Simulation summary

formula & space group & case & theory & remark & result \\
\hline
gaseous GeCl(OH) & - & name: chloro(hydroxo)germanium & binary-encounter-Bethe (BEB) theory on Hartree-Fock orbitals with an ωB97M-V threshold & not checked against measurements & total electron-impact ionization cross section Q_ion(100 eV) 7.68 Å²; total electron-impact ionization cross section Q_ion(200 eV) 6.04 Å²; total electron-impact ionization cross section Q_ion(500 eV) 3.51 Å²; total electron-impact ionization cross section Q_ion(1000 eV) 2.12 Å² \\
bare RuAl(110) surface & - & C atom (in C8H24N4Ta; bonded to 3 H and N; one of 8 alike) of reacted Ta(NMe2)5 (split into C8H24N4Ta (on Al and Ru), C2H5N (on Al and Ru) and H (on Ru)), coverage 1.00 × 10¹⁴ cm⁻² & r2SCAN on r2SCAN+rVV10 geometries & other products may be lower & Bader charge on C in the ground state 0.28 e; Bader charge of C with the core hole (hole charge included) -0.79 e; ΔN_Bader of the adsorbate (core-hole state minus ground state, overestimates charge transfer) 0.62; difference between the highest and lowest initial-state C 1s shifts of like atoms 0.60 eV \\
SrRh2Ge2 & I4/mmm, no. 139 & r2SCAN-optimized geometry & LAK + Boltzmann transport with a constant mean free path & not checked against measurements & transverse orbital magnetoresistance Δρ/ρ at Bλ = 100 T nm (averaged over three axes) 0.68 %; transverse orbital magnetoresistance Δρ/ρ at Bλ = 1000 T nm (averaged over three axes) 17 %; longitudinal orbital MR (three-axis average, field × mean free path = 100 T nm) 0.13 %; longitudinal orbital MR (three-axis average, field × mean free path = 1000 T nm) 3.8 % \\
amorphous indium gallium zinc oxide with an atomic ratio of In:Ga:Zn = 1:3:6 & - & Ga atom (bonded to 4 O; 3.97 Å from the defect) at an O vacancy holding one H (charge -1; as H on metal; the missing O was bonded to 1 Ga and 2 Zn; nearest metals Ga at 1.5 Å, Zn at 1.7 Å, Zn at 1.8 Å, Zn at 2.7 Å and Ga at 3.3 Å) & r²SCAN & such values missed their lab check; a learned potential made the glass; metals trap two of the electrons, and in HSE06 such forms are almost never as stable as charge +1 & gallium-71 quadrupolar coupling C_Q -16.8 MHz; η (EFG) 0.69 \\
Cu(CF3C(O)CC(CF3)O)(cod) adsorbed on Cu(111) & - & cod: 1,5-cyclooctadiene & rev-vdW-DF2 & this method missed its lab check; some starts fell apart, so it may be short-lived & E_form (ref. Cu(s), CH4(g), H2O(g), HF(g), H2(g)) 17.44 eV \\
bare NiAl(110) surface & - & surface Al atom (bonded to 6 Ni and 4 Al, and to F of the adsorbate; 0.1 Å above the adsorbate-free surface's top heavy atom) beside intact adsorbed SiMe3F, coverage 1.08 × 10¹⁴ cm⁻² & r2SCAN on r2SCAN+rVV10 geometries & - & Bader charge on Al in the ground state 1.69 e; Bader charge of Al with the core hole (hole charge included) 0.23 e \\
product complex of the gas-phase protolysis IrCp(CO)2 + HCl → IrCl(CO)2 + CpH & - & calculated as a singlet & ωB97M-V//ωB97X-D3(BJ) & not checked against measurements & enthalpy relative to the separated reactants at 298 K -21.6 kJ mol⁻¹ \\
gaseous ZnCl(hfac) & - & hfac: hexafluoroacetylacetonato & PBE0-D3(BJ) & - & Zn-L bond length (L bound through Cl) 2.086 Å; Zn-L bond length (L bound through O) 1.933 Å; central Zn atomic charge from intrinsic atomic orbitals 1.45 e; atoms-in-molecules (AIM) charge of the central Zn atom 1.27 e \\
hydrogen-covered Si(001)-(2×1) surface, apart from the reaction site, with one gallium atom in the nearest equivalent top-layer site that has no bond to the reaction site & - & reaction Si2H6(g) → SiH3* + SiH3* (dissociative adsorption) at the two atoms of one dimer (bare Si and bare Si), no H on Ga, 2.36 nm² surface cell & r2SCAN+rVV10 & - & length after reaction of the shorter of the two Si-Si bonds formed 2.33 Å; bond length r(Si–Si) in the reaction product (longer of two bonds created) 2.34 Å \\
ZnInGaO4 & R3m & Fe on Ga's site, ordered model, charge +1, 4 unpaired electrons, no free-carrier scattering, 1e20 defects/cm³, averaged over directions & PBEsol (partly with r2SCAN force constants) + T-matrix and Boltzmann transport & the same calculation in r2SCAN missed its lab check on dopants that give free carriers; the defect's scattering is probably a little low; leaves out scattering by the defect's spin or reorientation; the change in the bonds probably reaches beyond the atoms calculated; the real, disordered material conducts heat much less well & lattice thermal conductivity at 300 K with defect scattering from force-constant changes only 22.3 W/(m K) \\
wurtzite GaN & P63mc & Mg on Ga's site next to a vacancy of N, charge +1, spin 1/2, about Cs symmetry, nucleus: Ga with 4 N at 1.93 to 2.00 Å, 6.25 Å from the atom with the most spin & HSE06 & this charge is never the stable one & CQ(⁶⁹Ga) 14.9 MHz; quadrupole asymmetry parameter 0.45; spin-up minus spin-down electron count in the atom's Voronoi cell 0.004 electrons; Ns↑ − Ns↓ in the atom's PAW sphere 0.001 electrons; integrated p spin density inside the atomic PAW sphere 0.002 electrons; d-projected spin magnetization within the atom's PAW sphere 0.001 electrons \\
polar Pca2₁ Hf0.5Zr0.5O2 containing Y on 12.5% of cation sites together with compensating O-site vacancies on 3.12% of O sites & - & coherently strained (111) film, 0% biaxial, disorder represented by one Hf14Zr14Y4O62 quasirandom cell, single ferroelectric domain, 1-axis long, 3-axis parallel to the fluorite-referenced polarization & r²SCAN & not checked against measurements & piezoelectric constant e33 -0.45 C/m²; piezoelectric constant e31 -0.19 C/m²; piezoelectric constant e32 -0.99 C/m²; piezoelectric constant e15 0.17 C/m²; piezoelectric constant e24 0.72 C/m² \\